OH-terminated α-cristobalite SiO2(101) with 4.9 single Si-OH groups per nm², band of the O-H stretch of hydrogen-bonded OH bonded to Si (the 2nd highest in wavenumber of 3 such; one mode per cell) at the reacting site after the step O-H* + Si(nPr)(OMe)3 → O-Si(OMe)3* + C3H8, simulation cell of 1.6 nm²
functional: DFT-PBEsol
remark: not checked against measurements; the product may have lower forms; rough, from few k-points
in-plane infrared intensity Ix + Iy per cell: 1000 km/mol